Simulation summary

According to r2SCAN+rVV10, an O vacancy at the 180° domain wall on (010) in polar orthorhombic (Pca2₁) HfO2 (defect with charge +2 at (0.25, 0.75, 0.25) of the nonpolar parent unit cell, 3-coordinate oxygen site, one per 106 Å² of a Pbca-like wall that reverses the tetragonal pattern and keeps the polar layers in register) (remark: not checked against measurements; uncorrected for its images' field, which can attract the wall) has an E_b to the domain wall (positive if attractive) of -0.002 eV and a magnitude of ΔE between the domains on either side of the wall of 0.000 eV.
According to r2SCAN on r2SCAN+rVV10 geometries, an O vacancy at the 180° domain wall on (010) in polar orthorhombic (Pca2₁) Hf0.5Zr0.5O2 (with the tetragonal pattern reversed and the polar layers in register, which is locally Pbca, cations ordered in planes that alternate along c, at +1% biaxial strain across the polar axis, charge 0, defect at (0.25, 0.75, 0.25) of the non-polar parent's cell, 3-fold O site, one defect per 53 Å² of wall) (remark: not checked against measurements) has an E_b to the domain wall (positive if attractive) of 0.011 eV and a magnitude of ΔE between the domains on either side of the wall of 0.000 eV.
At the r2SCAN on r2SCAN+rVV10 geometries level, Sc-doped 180° (010) domain wall (Sc on the Hf site) in the polar orthorhombic Pca2_1 phase of Hf0.5Zr0.5O2 (tetragonal distortion pattern retained, polar layers in registry, alternating (001) cation planes, q = -1, defect at fractional coordinates (0, 0, 0) of the nonpolar parent, 53 Å² of wall per defect) (remark: not checked against measurements; uncorrected for its images' field, which can attract the wall) shows an E_b to the domain wall (positive if attractive) of 0.000 eV and a magnitude of ΔE between the domains on either side of the wall of 0.001 eV.
At the r2SCAN on r2SCAN+rVV10 geometries level, wurtzite AlN with a nitrogen vacancy at a 180° domain wall on the (10-10) plane (IDB* (zigzag) domain wall, total defect charge q = +1, one per 185 Å² of wall area) (remark: not checked against measurements; uncorrected for its images' field, which can attract the wall) shows an E_b to the domain wall (positive if attractive) of 0.222 eV and a magnitude of ΔE between the domains on either side of the wall of 0.000 eV.
At the r2SCAN+rVV10 level, F-doped 180° (010) domain wall (F on the O site) in the polar orthorhombic Pca2_1 phase of HfO2 (tetragonal mode in phase across the wall, in-register polar layers, +1 charge state, defect position (0.25, 0.25, 0.25) in nonpolar parent cell units, O site of coordination number 4, one defect every 53 Å² of wall) (remark: not checked against measurements; uncorrected for its images' field, which can attract the wall) shows an E_b to the domain wall (positive if attractive) of 0.505 eV and a magnitude of ΔE between the domains on either side of the wall of 0.001 eV.
At the r2SCAN+rVV10 level, N in place of O at the 180° domain wall on (010) in polar orthorhombic (Pca21) Hf0.5Zr0.5O2 (with the tetragonal pattern reversed and the polar layers in register, which is locally Pbca, cations ordered in planes that alternate along c, charge -1, defect at (0.25, 0.25, 0.25) of the non-polar parent's cell, 4-fold O site, one defect per 53 Å² of wall) (remark: not checked against measurements; uncorrected for its images' field, which can attract the wall) shows an E_b to the domain wall (positive if attractive) of 0.010 eV and a magnitude of ΔE between the domains on either side of the wall of 0.004 eV.
According to PBEsol on r2SCAN+rVV10 geometries, Y in place of Al paired with O in place of N at the 180° domain wall on (10-10) in wurtzite AlN (the zigzag inversion boundary IDB*, charge +1, defect at (0.333, 0.667, 0) and (-0.333, 0.333, 0) of the non-polar parent's cell, one defect per 93 Å² of wall) (remark: not checked against measurements; uncorrected for its images' field, which can attract the wall) has an E_b to the domain wall (positive if attractive) of 0.209 eV and a magnitude of ΔE between the domains on either side of the wall of 0.000 eV.
At the r2SCAN on r2SCAN+rVV10 geometries level, K_Pb at the 180° domain wall parallel to (100) in the tetragonal phase of PbTiO3 (a and b constrained to SrTiO3 substrate values, total defect charge q = -1, defect at x, y, z = (0, 0, 0) in the non-polar parent phase cell, one per 65 Å² of wall area) (remark: not checked against measurements; uncorrected for its images' field, which can attract the wall) shows an E_b to the domain wall (positive if attractive) of 0.178 eV and a magnitude of ΔE between the domains on either side of the wall of 0.000 eV.
According to r2SCAN+rVV10, Gd-for-Al substitution at the (10-10) 180° domain wall of wurtzite-structure AlN (IDB* (zigzag) domain wall, total defect charge q = 0, one per 93 Å² of wall area) (remark: not checked against measurements) has an E_b to the domain wall (positive if attractive) of 0.036 eV and a magnitude of ΔE between the domains on either side of the wall of 0.000 eV.
At the HSE06 on r2SCAN+rVV10 geometries level, Zr in place of Hf at the 180° domain wall on (010) in polar orthorhombic (Pca21) HfO2 (with the tetragonal pattern reversed and the polar layers in register, which is locally Pbca, at -2% biaxial strain across the polar axis, charge 0, defect at (0, 0, 0) of the non-polar parent's cell, one defect per 52 Å² of wall) (remark: not checked against measurements) shows an E_b to the domain wall (positive if attractive) of 0.001 eV and a magnitude of ΔE between the domains on either side of the wall of 0.001 eV.
At the r2SCAN+rVV10 level, Al in place of Hf paired with a vacancy of O at the 180° domain wall on (010) in polar orthorhombic (Pca21) Hf0.5Zr0.5O2 (with the tetragonal pattern kept and the polar layers in register, cations ordered in planes that alternate along c, charge +1, defect at (0, 0, 0) and (0.25, -0.25, 0.25) of the non-polar parent's cell, 3-fold O site, one defect per 53 Å² of wall) (remark: not checked against measurements; the defect partly reverses its neighbours; the wall slides freely from some places; uncorrected for its images' field, which can attract the wall) shows an E_b to the domain wall (positive if attractive) of 0.327 eV.
At the PBEsol on r2SCAN+rVV10 geometries level, Be in place of Al at the 180° domain wall on (21-30) in wurtzite AlN (an IDB* with a kink every 2½ cells, whose step moves those kinks, charge -1, one defect per 82 Å² of wall) (remark: not checked against measurements; uncorrected for its images' field, which can attract the wall) shows an E_b to the domain wall (positive if attractive) of 0.140 eV and a magnitude of ΔE between the domains on either side of the wall of 0.000 eV.
At the LDA on r2SCAN+rVV10 geometries level, Ba-doped 180° (010) domain wall (Ba on the Hf site) in the polar orthorhombic Pca2_1 phase of Hf0.5Zr0.5O2 (sign change of the tetragonal order parameter at a locally Pbca wall, polar sheets in register, layer-by-layer cation order along c, charge -2 defect at (x, y, z) = (0, 0, 0) of the nonpolar parent cell, one every 53 Å² of wall) (remark: not checked against measurements; uncorrected for its images' field, which can attract the wall) shows an E_b to the domain wall (positive if attractive) of 0.153 eV and a magnitude of ΔE between the domains on either side of the wall of 0.000 eV.
At the HSE06 on r2SCAN+rVV10 geometries level, Y in place of Hf at the 180° domain wall on (010) in polar orthorhombic (Pca21) Hf0.5Zr0.5O2 (with the tetragonal pattern kept and the polar layers in register, cations ordered in planes that alternate along c, at +1% biaxial strain across the polar axis, charge -1, defect at (0, 0, 0) of the non-polar parent's cell, one defect per 53 Å² of wall) (remark: not checked against measurements; uncorrected for its images' field, which can attract the wall) shows an E_b to the domain wall (positive if attractive) of 0.004 eV and a magnitude of ΔE between the domains on either side of the wall of 0.001 eV.
At the LDA on r2SCAN+rVV10 geometries level, Al-doped 180° (010) domain wall (Al on the Hf site) in the polar orthorhombic Pca2_1 phase of HfO2 (with the tetragonal pattern reversed and the polar layers in register, which is locally Pbca, at +1% biaxial strain across the polar axis, charge -1, defect at (0, 0, 0) of the non-polar parent's cell, one defect per 53 Å² of wall) (remark: not checked against measurements; uncorrected for its images' field, which can attract the wall) shows an E_b to the domain wall (positive if attractive) of 0.001 eV and a magnitude of ΔE between the domains on either side of the wall of 0.000 eV.
At the PBEsol on r2SCAN+rVV10 geometries level, a vacancy of O at the 180° domain wall on (10-10) in wurtzite ZnO (the zigzag inversion boundary IDB*, charge +2, one defect per 201 Å² of wall) (remark: not checked against measurements; uncorrected for its images' field, which can attract the wall) shows an E_b to the domain wall (positive if attractive) of 0.257 eV and a magnitude of ΔE between the domains on either side of the wall of 0.002 eV.